First-principles data

Q: What does PBEsol give for Zr$_2$InB$_2$ (space group Cmmm)?
A: The bulk modulus is 120 GPa.

Q: What does HSE06 give for Mg$_4$Pd$_3$In (space group P4/mmm)?
A: The bulk modulus is 80 GPa.